Calculated properties

LAK on r2SCAN geometries gives an O atom (neighbours Ga at 1.87 Å (which has 4 O), Ga at 1.91 Å (4 O), Ga at 1.95 Å (4 O); 2.6 Å from the defect) at an O vacancy (charge +1; the missing O was bonded to 3 Ga; nearest metals Ga at 1.7 Å, Ga at 2.0 Å, Ga at 2.1 Å, Ga at 2.8 Å and Ga at 3.4 Å) in amorphous In-Ga-Zn oxide (In:Ga:Zn = 1:4:1) (remark: not checked against measurements; a learned potential made the glass; this form is never the stable one in HSE06) a ¹⁷O isotropic hyperfine coupling constant of -45.0 MHz, a ¹⁷O hyperfine principal value (smallest in magnitude) of -36.9 MHz, a ¹⁷O hyperfine tensor eigenvalue of second-largest magnitude of -37.0 MHz and a ¹⁷O hyperfine tensor eigenvalue of greatest magnitude of -61.1 MHz.
optB86b-vdW on r2SCAN geometries gives migration of the sodium interstitial in pentatitanium trisilicide (Ti5Si3) in P63/mcm (remark: not checked against measurements) an E_m along [001] of 0.66 eV, an upper limit on the migration energy for diffusion in all three dimensions of 4.10 eV and a dissolution energy of Na at the rate-limiting saddle point (reference: bulk sodium) of 4.17 eV.
r2SCAN meta-GGA predicts that a neutral Hf vacancy in Hf in P63/mmc (remark: not checked against measurements) has a ΔE_f of 2.5 eV. Experiment gives Hf (α (hcp), P63/mmc) a vacancy formation energy of 2.45 eV.
PBEsol + non-self-consistent spin-orbit coupling on rescaled r2SCAN geometries predicts that a free-standing 1.16 nm thick (100) film of Ir in Fm-3m (6 atomic layers, with 6.7 N atoms/nm² adsorbed in an ordered layer on the top face, 300 K, current along [001]) (remark: not checked against measurements) has a ballistic conductance per unit width for a Fermi level shift of -0.2 eV of 17.8 G₀/nm, a ballistic conductance per unit width for a Fermi level shift of -0.1 eV of 17.1 G₀/nm, a ballistic conductance per unit width for a Fermi level shift of +0.1 eV of 17.5 G₀/nm and a ballistic conductance per unit width for a Fermi level shift of +0.2 eV of 17.2 G₀/nm.
ωB97X-D3(BJ) predicts that the vapor-phase ligand metathesis of ZnCl2 with BH3 giving ZnHCl and BH2Cl has a distance between the Zn and Cl atoms of the reacting bond in the first reactant of 2.08 angstrom, a Zn-Cl Mayer BO (reacting bond, reactant 1) of 1.10, a Zn Hirshfeld charge (first reactant) of 0.56 e, a bond distance d(B–H) (reactant 2, reacting bond) of 1.20 angstrom, a MBO of the reacting B–H bond in reactant 2 of 0.98 and a Hirshfeld charge on B in the second reactant of 0.18 e.
ωB97X-D3(BJ) predicts that gaseous ZnMe(NEtMe)⁺ (doublet, cation of: (ethylmethylamido)(methyl)zinc) has a vibrational zero-point energy of 3.942 eV.
PBEsol + Boltzmann transport with a constant mean free path predicts that Sn2CuBa in Cmcm (crystal structure from r2SCAN, cell edges c, a, b in order of increasing length) (remark: not checked against measurements) has a transverse orbital magnetoresistance ratio averaged over three axes for field times mean free path of 100 T nm of 4.0 %, a transverse orbital magnetoresistance ratio averaged over three axes for field times mean free path of 1000 T nm of 86 %, an orbital LMR at B × MFP = 100 T nm (mean of three axes) of 1.7 % and an orbital LMR at B × MFP = 1000 T nm (mean of three axes) of 22 %.
LAK on r2SCAN geometries predicts that an O atom (bonded to 1 Ga and 2 Zn at 1.85 to 1.95 Å) in amorphous multicomponent oxide with In, Ga and Zn cations in a mole ratio of 5:1:3 (quenched structure 1, no defects) (remark: such values missed their lab check; a learned potential made the glass) has a C_Q (e²qQ/h) of ¹⁷O of 3.78 MHz.
ωB97M-V//r2SCAN+rVV10 gives the etch step CHF3(g) → CF2 (near the surface, with no covalent bond to it) + F (on 1 Hf) + H (on 1 O) (CHF3 breaking its C-F bond) on uncovered amorphous HfO2 surface (cell area 1.19 nm²) (remark: not checked against measurements; one patch of a glass that a learned potential made) an E_a from the adsorbed state of 0.62 eV, an energy of the TS referenced to the separated reactants of -0.27 eV and an activation energy of the reverse reaction of 0.50 eV.
HISS predicts that N on the O site near the a-SiO2/a-InGaZnO4 heterointerface (interface model 2) (1.5 Å deep in a-InGaZnO4, measured from interface 1) (remark: one site in one model; a metastable level in HSE06; an unsure charge correction; the same calculation in HSE06 missed its lab check) has an ε(+3/+2) − E_VBM, a-InGaZnO4 of 1.62 eV.
r2SCAN with HSE06 band edges gives zinc replacing aluminum in ordered In0.125Al0.875N in Cm (ordered alloy, Wyckoff position 4b, coordinated by 4 N at an average distance of 1.90 Å) (remark: a further charge may be stable; this method missed its lab check) a maximum stable charge state, q_max of 0.00 e and a minimum stable charge q_min of -1 e.
RPBE//r2SCAN+rVV10 predicts that the reaction HF(g) → HF(surface, split or whole) on restructured a-SiO2 terminated by free OH after adsorption of 0.7 HF molecules per nm² (cell area 1.45 nm²) (remark: not checked against measurements; a rebuilt layer, which a real surface needn't reach; its edge-sharing tetrahedra may be unusually reactive; one patch of a glass that a learned potential made) has a mean reaction energy between zero coverage and this coverage of -1.65 eV.
PBEsol on HSE06 geometries gives aluminum replacing tin neighboring a vacant oxygen site in rutile stannic oxide in P42/mnm (charge +2, spin 1/2, about Cs symmetry, nucleus: Sn with 6 O at 2.04 to 2.10 Å, 4.91 Å from the atom with the most spin, mean of 2 alike) (remark: the isotropic part lacks core polarization) an a_iso(¹¹⁹Sn) of 18.4 MHz and an A_dip(¹¹⁹Sn) (A∥ = A_iso + 2A_dip) of -0.12 MHz.
HSE06 on r2SCAN geometries predicts that an O atom (neighbours Zn at 1.97 Å (which has 3 O), In at 2.08 Å (5 O), In at 2.11 Å (5 O), Zn at 2.30 Å (5 O); 2.43 Å from the defect) at an O vacancy holding one H (charge +1; as H on metal; the missing O was bonded to 1 In and 3 Zn; nearest metals Zn at 1.9 Å, Zn at 2.0 Å, Zn at 2.1 Å, Zn at 2.7 Å and In at 3.0 Å) in In-Zn-O in the amorphous phase (In:Zn at. ratio 1:1) (remark: such values missed their lab check; a learned potential made the glass; includes a lasting rearrangement of the glass) has a C_Q (e²qQ/h) of ¹⁷O of 2.33 MHz and an asymmetry η_Q of the quadrupole coupling tensor of 0.71.
ωB97X-D3(BJ) predicts that gaseous MoCp(OMe)2⁻ (triplet, anion of: (cyclopentadienyl)dimethoxomolybdenum) has an O–Mo–O angle of 88 degrees.
r2SCAN+rVV10 predicts that the reaction [C4H9S]* + HfCl4 → Cl* + [C4H9S]HfCl3 at a full inhibitor layer of butanethiol (bound by BuSH + OH* → C4H9S* + H2O; 5.7 per nm²), less one molecule per cell, on native oxide of Co metal (wurtzite CoO(0001) model, 5.7 bridging OH groups per nm²) (supercell area of 1.40 nm²) (remark: not checked against measurements) has a net reaction energy with reactants and products at infinite separation of 1.08 eV.
ωB97M-V//r2SCAN+rVV10 gives the reaction N-H* + WF6 → N-WF5* + HF (first ligand exchange) on NH2/H-terminated AlN(10-10), with one NH2 per surface Al and one H per surface N (surface supercell of 0.93 nm²) (remark: r2SCAN+rVV10 missed its lab check on barriers; other bonds change too) an E_a from the adsorbed state of 0.98 eV, an apparent barrier referenced to separated reactants of -0.39 eV, a barrier for the back reaction of the adsorbed products of 1.20 eV and an overall kinetic barrier for reaction and desorption (largest cumulative climb between any state and a later one) of 0.98 eV.
ωB97M-V//PBE0-D3(BJ) gives the gas-phase reaction AlH2(NH2) → AlH + NH3 (remark: not checked against measurements; the program warned about an electronic state) an enthalpy of activation, ΔH‡, at T = 298 K for one step of 301.4 kJ mol⁻¹, a one-step free-energy barrier, ΔG‡, at T = 298 K and p = 1 bar of 298 kJ mol⁻¹, a one-step free-energy barrier, ΔG‡, at T = 500 K and p = 1 bar of 297 kJ mol⁻¹ and a one-step free-energy barrier, ΔG‡, at T = 700 K and p = 1 bar of 296 kJ mol⁻¹.
DD-PBE0 on r2SCAN geometries gives an excess Ir atom in non-crystalline Si3N4 (q = -1, midgap Fermi level, mean over the most stable site in each supercell) (remark: not checked against measurements; a learned potential made the glass; the guest binds to a flaw of the glass in some cells; the glass settled further in some cells) an insertion energy relative to an isolated Ir atom of -4.75 eV.
HSE06-D3//r2SCAN+rVV10 gives SiCl4 on the Si(100)-(2×1):Cl surface, one Cl on every dimer atom (non-dissociative adsorption, θ = 0.85 nm⁻²) (remark: not checked against measurements) an adsorption energy E_ads (negative = exothermic) of -0.36 eV.
r2SCAN meta-GGA gives layered hexagonal AlN (layers constrained to be planar) with 16.7% of the cations replaced by Y atoms that fill adjacent basal planes one after another (unstrained Al40Y8N48 supercell) (remark: not checked against measurements) an a of 3.454 angstrom and a lattice constant c of 4.290 angstrom.
rev-vdW-DF2 predicts that the Ni/Si-terminated NiSi(010) slab with Cl substituted for one of its top-layer Si atoms (b < a < c setting, Cl relaxes off-site) has a Cl height above the topmost atoms of the clean surface of 1.45 angstrom, a Cl displacement from the ideal lattice site of 1.74 angstrom, a nearest-neighbor Cl–Ni distance of 2.21 angstrom, a Bader charge on Cl of -0.50 e and a maximum host-atom displacement of 0.11 angstrom.
ωB97M-V//r2SCAN+rVV10 gives the reaction Si-H* + aniline → Si-NHPh* + H2 on β-Si3N4(0001) with 6.0 Si-H and 6.0 NH per nm² (1.50 nm² cell) (remark: r2SCAN+rVV10 missed its lab check on barriers) an activation barrier relative to the adsorbed state of 2.51 eV and a transition-state energy referenced to the reactants at infinite separation of 1.80 eV.
RPBE//r2SCAN+rVV10 gives the reaction Cl* + H* → HCl(g) (recombinative desorption) at two neighbouring rebonded atoms at a step's foot (Si-Cl and Ge-H) on otherwise bare Si(001)-2×1 surface with rebonded SB-type steps (surface supercell of 4.73 nm²) (remark: not checked against measurements; a structure isn't fully relaxed; the steps were kept buckled, though a level form with spins is lower in some methods) an E_rxn to fully separated products of 1.94 eV.